Crystal, Space group, System, Theory, Result
Pt1 Pu1, Cmcm, "(110) surface, Pu termination above Pt", r2SCAN, μ_loc (topmost Pu atoms) 5.05 μB
Cr1 Ge1 Te3, R-3, "(0001) surface, 3 Te termination above Ge", r2SCAN+rVV10, μ_loc (topmost Cr atoms) 3.20 μB
Ge2 Mn5, Ibam, "(021) surface, Mn termination above Mn and MnGe2", r2SCAN, μ_loc (topmost Mn atoms) 3.87 μB
Ag1 Rb1 S3 U1, Cmcm, "(010) surface, Rb termination above 2 S", r2SCAN+rVV10, μ_loc (topmost U atoms) 1.94 μB